Calculated properties

## a-SiO2 with 4.1 F atoms/nm², etch step (*O)SiF3 + CHF3(g) → *OCHF2 + SiF4(g) (CHF3 breaking the last Si-O back bond; once the site has reacted with 2 HF), at the Si atom initially coordinated to three F at 1.56, 1.57 and 1.57 Å and one O at 1.60 Å, breaking the 1.60 Å bond, 1.45 nm² supercell
r²SCAN+rVV10 results
remark: not checked against measurements; a better way to the gas may need less; one patch of a glass that a learned potential made; one site of one small amorphous model; the surface is metastable, as it has a lower form
desorption energy of the gas-phase product: 0.35 eV